First-principles data

crystal; space group; system; functional; remark; result; experiment
HfTiBS; P-3m1; -; r²SCAN; -; average volume per atom 14.6 Å³ per atom; -
CrB-type nickel monoboride; -; -; PBEsol+DMFT; -; "long-time d-shell moment in the paramagnet (maximum over sites) 0.040 Bohr magnetons; instantaneous d-shell moment (maximum over sites) 1.054 Bohr magnetons; quasiparticle mass enhancement factor m*/mb 1.165"; -
HfCu₂Rb₂S₄; No. 21; -; r²SCAN; -; theoretical minimum direct band gap 2.606 eV; -
Cu₂SiSe₃; No. 44; at 0.5 GPa; r²SCAN; -; lowest q = 0 optical phonon frequency ν_opt (minus sign if imaginary) 52.62 1/cm; -
InBa₂Si₃; No. 8; -; PBEsol; -; mean bond length between the Si site and its 4 nearest neighbours 2.728 Å; -
NbScP₂; No. 160; -; optB88-vdW; -; average volume per atom 17.4 Å³ per atom; -
Ba₄PBiO; No. 107; -; HSE06; -; electron effective mass 0.26 m₀; -
In2AlP2As; P3m1; -1.5% biaxial strain in the (0001) plane; PBEsol; -; average volume per atom 24.0 Å³ per atom; -
LaZrZn6; P-6m2; -; MACE-MPA-0 (machine-learned potential); -; "elastic stiffness c44 29.39 GPa; Poisson's ratio (Hill) 0.357; aggregate compressional wave velocity VP 3.741 km s⁻¹; isotropic aggregate VS 1.763 km s⁻¹; Debye temperature derived from elastic moduli 222.5 K"; -
SnGe3C6; I-4m2; -; PBEsol; -; density of electronic states g(E) within roughly 0.2 eV on either side of the Fermi level 0.085 states/eV per atom; -
VWTe₄; No. 160; on the lattice of WMoTe4; r²SCAN; -; theoretical band-gap energy 0.18 eV; -
Sc4PdNi2Cu; R-3m; -; HSE06; -; average volume per atom 16.7 Å³ per atom; -
BiZnBaF; No. 129; -; PBEsol; -; lowest q = 0 optical phonon frequency ν_opt (minus sign if imaginary) 21.46 1/cm; -
RbAgPbF6; P312; -; AM05; -; average volume per atom 21.2 Å³ per atom; -
rhombohedral molybdenum disulphide; -; +1.2% shear strain between [1-100] and [0001]; LDA; -; theoretical band-gap energy 0.71 eV; -
gadolinium vanadate; No. 125; -2% uniaxial strain along [110]; HISS; -; "highest spin moment of any atom 6.951 Bohr magnetons; strain energy per atom 2.394 meV per atom; uniaxial normal stress (compression negative) -3.223 GPa"; -
CsIrSe2; P63/mmc; -; HSE06; -; "elastic stiffness c13 33.46 GPa; elastic stiffness c33 79.75 GPa; elastic stiffness c44 28.56 GPa; Poisson's ratio (Hill) 0.261; aggregate compressional wave velocity VP 3.710 km s⁻¹; isotropic aggregate VS 2.109 km s⁻¹"; -
Ga₃InNP₂As; No. 25; -1.5% biaxial strain in the (001) plane; CAM-B3LYP; -; theoretical band-gap energy 3.18 eV; -
PbCaO₂S; No. 99; on the lattice of CaSnO2S; PBEsol; doubtful: the gap is so narrow that the bands may be crossed or inverted; theoretical minimum direct band gap 0.112 eV; -
Nb₃B₄; No. 71; +1.5% shear strain between [010] and [001]; PET-OMat-S (machine-learned potential); without LO-TO splitting; ω_max(Γ) 733 1/cm; -
ScAlN2; R3m; at 4 GPa; LDA; -; theoretical band-gap energy 2.97 eV; -
carbon; No. 166; +1.2% uniaxial strain along [0001]; GFN1-xTB (tight binding); "doubtful: the k-mesh, or the interpolation on it, may be too coarse; without LO-TO splitting"; ω_max(Γ) 1515 1/cm; unstrained C (diamond, Fd-3m): highest zone-centre phonon = 1332 cm⁻¹ (single crystal, T2g, Raman)
BaGeF4; Amm2; -; HSE06; -; theoretical minimum direct band gap 6.093 eV; -
orthorhombic vanadium(V) oxide; No. 59; -1.5% biaxial strain in the (100) plane; r²SCAN; -; theoretical band-gap energy 2.11 eV; unstrained V2O5 (Pmmn): band gap = 2.2 eV (indirect)